DFT results

compound  space group  system  functional  workfunction [eV]
(100) Nb₈Ir surface  No. 139  4.8 Å thick  r2SCAN meta-GGA  3.73
SrMg4  I4/m  (110) surface, 15.2 Å film  GGA-PBEsol  3.70